Crystal; System; Method; Remark; Expansion perpendicular to the domain wall [pm]
w-GaN with a 180° domain wall on (10-10); IDB* boundary on {10-10}, -3% equibiaxial strain ⊥ c; r²SCAN+rVV10; this method missed its lab check; 4